## Zn(N3)2 (P21/c), K on Zn's site
r2SCAN+rVV10, against HSE06's band edges results
acceptor level above the VBM: 1.56 eV
deepest defect energy level (above the VBM or below the CBM, whichever is closer): 1.56 eV
defect emission peak energy: 2.09 eV
classical barrier for nonradiative carrier capture: 0.87 eV

## CuBC4N4 (P-43m), Si on N's site
r2SCAN, against HSE06's band edges results
acceptor level above the VBM: 2.52 eV
deepest defect energy level (above the VBM or below the CBM, whichever is closer): 2.31 eV
defect emission peak energy: 2.22 eV
classical barrier for nonradiative carrier capture: 13.22 eV

## CdZn2Se3 (Cc), Cu on Cd's site
r2SCAN+rVV10, against HSE06's band edges results
acceptor level above the VBM: 1.03 eV
deepest defect energy level (above the VBM or below the CBM, whichever is closer): 1.03 eV
defect emission peak energy: 0.85 eV
classical barrier for nonradiative carrier capture: 1.00 eV

## realgar (tetraarsenic tetrasulfide) (P21/c), In_As
r2SCAN+rVV10, against HSE06's band edges results
acceptor level above the VBM: 1.67 eV
deepest defect energy level (above the VBM or below the CBM, whichever is closer): 0.59 eV
defect emission peak energy: 1.35 eV
classical barrier for nonradiative carrier capture: 1.42 eV

## rhombohedral yttrium molybdenum oxide Y6MoO12 (R-3), Ca_Y
r2SCAN, against HSE06's band edges results
acceptor level above the VBM: 1.06 eV
deepest defect energy level (above the VBM or below the CBM, whichever is closer): 1.06 eV

## chalcopyrite copper aluminum ditelluride, Bi_Te
r2SCAN, against HSE06's band edges results
acceptor level above the VBM: 0.81 eV
deepest defect energy level (above the VBM or below the CBM, whichever is closer): 0.81 eV

## hexagonal Ba3Te2O9 (P63/mmc), vanadium atom occupying a tellurium lattice site
r2SCAN, against HSE06's band edges results
acceptor level above the VBM: 1.53 eV
deepest defect energy level (above the VBM or below the CBM, whichever is closer): 1.53 eV
defect emission peak energy: 1.58 eV
classical barrier for nonradiative carrier capture: 0.45 eV

## tetragonal SnGe2Si (I-42d), As_i
a hydrogen-like model (on r2SCAN's band mass) results
remark: a hydrogen-like estimate
acceptor level above the VBM: 0.01 eV
deepest defect energy level (above the VBM or below the CBM, whichever is closer): 0.01 eV